[r²SCAN on HSE06 geometries] cubic boron nitride, nitrogen-site oxygen next to a boron monovacancy, net charge 0, S = 1 spin state, roughly trigonal (C_3v) (remark: such values missed their lab check; not corrected for spin contamination): ZFS parameter D (spin-spin only) = 3946 MHz, magnitude of the zero-field splitting parameter E (spin-spin contribution only) = 0.00 MHz